First-principles data

We ran r²SCAN on cubic NbW3 [Pm-3m, no. 221] and found that its lowest ω_opt(Γ) (< 0 if imaginary) is 101.5 cm-1.